First-principles data

BEEF-vdW on rev-vdW-DF2 geometries gives an ordered monolayer of the thiol C10H5F17S (R-SH → RS* + ½ H2, R = 1H,1H,2H,2H-perfluorodecyl) on clean Cu(111) (3.64 molecules per nm², 2 per cell) (remark: not checked against measurements) a substrate workfunction (WF) before SAM deposition of 4.97 eV.